Calculated properties

[r2SCAN meta-GGA] interstitial H at the coincidence interface of Pnma NiSi(010) with Ta-terminated WC-type TaN(0001), ground-state solute site, one solute per 1.42 nm² of interface, lattice-matched at 5:19 surface cells with a 7.4° twist, TaN strained by 3.5% and -3% (remark: an idealized interface, with no sites tried inside the TaN): smallest H-Ta spacing around the H solute = 1.90 Å, smallest H-Ni spacing around the H solute = 2.43 Å, smallest H-Si spacing around the H solute = 2.43 Å, H solute charge from Bader analysis = -0.61 e, Voronoi cell volume of the H solute = 10.2 Å3
[r2SCAN meta-GGA] interstitial H at the coincidence interface of NiAl(110) with bcc Ta(110), lowest-energy site, 1 solute per 0.70 nm², 2:3 coincidence of surface cells, 0° rotation, Ta strained 0.1% and 0.1% (remark: an idealized interface, with no sites tried inside the Ta): smallest H-Ta spacing around the H solute = 1.99 Å, H solute charge from Bader analysis = -0.64 e, Voronoi cell volume of the H solute = 10.4 Å3
[r2SCAN meta-GGA] interstitial H at the WSi₂(110)/TaN(0001) coincidence interface (tetragonal WSi₂, Ta-terminated WC-type TaN), ground-state solute site, one solute per 0.71 nm² of interface, lattice-matched at 4:9 surface cells with a 0.2° twist, TaN strained by 3.1% and 2.3% (remark: an idealized interface, with no sites tried inside the TaN): smallest H-Ta spacing around the H solute = 1.84 Å, smallest H-Si spacing around the H solute = 2.30 Å, smallest H-N spacing around the H solute = 2.49 Å, H solute charge from Bader analysis = -0.59 e, Voronoi cell volume of the H solute = 9.5 Å3
[r2SCAN meta-GGA] interstitial H at the Si-terminated NiSi₂(111) ∥ Ta-terminated WC-prototype TaN(0001) coincidence interface, ground-state solute site, one solute per 0.88 nm² of interface, lattice-matched at 7:12 surface cells with a 10.9° twist, TaN strained by -1% and -1% (remark: an idealized interface, with no sites tried inside the TaN): smallest H-Ta spacing around the H solute = 1.92 Å, smallest H-Ni spacing around the H solute = 2.25 Å, smallest H-N spacing around the H solute = 2.44 Å, smallest H-Si spacing around the H solute = 2.47 Å, H solute charge from Bader analysis = -0.52 e, Voronoi cell volume of the H solute = 10.2 Å3